Computed values

With r2SCAN meta-GGA, we obtain for Ag2Au2Ga3 (space group C2/m) a stiffness matrix element C44 of 30.0 GPa, a stiffness matrix element C55 of 20.4 GPa, a stiffness matrix element C66 of 17.0 GPa, a stiffness matrix element C15 of 5.3 GPa, a stiffness matrix element C25 of 5.9 GPa and a stiffness matrix element C35 of 17.5 GPa.
Calculations on chalcopyrite AlAgSe2 with r2SCAN meta-GGA yield a stiffness matrix element C11 of 78.1 GPa, a stiffness matrix element C12 of 50.6 GPa, a stiffness matrix element C13 of 51.4 GPa, a stiffness matrix element C33 of 69.1 GPa, a stiffness matrix element C44 of 21.5 GPa and a stiffness matrix element C66 of 26.4 GPa.
With r2SCAN meta-GGA, we obtain for ZrMnAs (space group P-62m) a stiffness matrix element C11 of 213 GPa, a stiffness matrix element C12 of 71.0 GPa, a stiffness matrix element C13 of 92.8 GPa, a stiffness matrix element C33 of 215 GPa and a stiffness matrix element C44 of 102 GPa.
Calculations on Ga5P3Se3 (space group Pmm2) with r2SCAN meta-GGA yield a stiffness matrix element C44 of 42.1 GPa, a stiffness matrix element C55 of 50.9 GPa and a stiffness matrix element C66 of 19.0 GPa.
Calculations on Sc3RhGaAl2Sn2 (space group Amm2) with r2SCAN meta-GGA yield a stiffness matrix element C11 of 179 GPa, a stiffness matrix element C12 of 60.3 GPa, a stiffness matrix element C13 of 60.0 GPa, a stiffness matrix element C22 of 158 GPa, a stiffness matrix element C23 of 53.5 GPa and a stiffness matrix element C33 of 155 GPa.
Calculations on SrP8N14 (space group Cmcm) with r2SCAN meta-GGA yield a stiffness matrix element C11 of 294 GPa, a stiffness matrix element C12 of 95.0 GPa, a stiffness matrix element C13 of 62.5 GPa, a stiffness matrix element C22 of 292 GPa, a stiffness matrix element C23 of 55.8 GPa and a stiffness matrix element C33 of 216 GPa.
Calculations on Ga3PdLa (space group Cmcm) with r2SCAN meta-GGA yield a stiffness matrix element C11 of 147 GPa, a stiffness matrix element C12 of 66.3 GPa, a stiffness matrix element C13 of 71.3 GPa, a stiffness matrix element C22 of 155 GPa, a stiffness matrix element C23 of 62.9 GPa and a stiffness matrix element C33 of 139 GPa.
Calculations on Zr4NS5 (space group C2/m) with r2SCAN meta-GGA yield a stiffness matrix element C44 of 59.1 GPa, a stiffness matrix element C55 of 41.5 GPa, a stiffness matrix element C66 of 58.0 GPa, a stiffness matrix element C15 of 3.3 GPa, a stiffness matrix element C25 of -7.8 GPa and a stiffness matrix element C35 of -10.8 GPa.